Calculated properties

According to r2SCAN+U, W4SiO12 (C2/c) has a net magnetization of 0.0 μB/atom.

At the r2SCAN+rVV10 level, Cs3Sb2Br9 (P-3m1) shows a net magnetization of 0.0 μB/atom.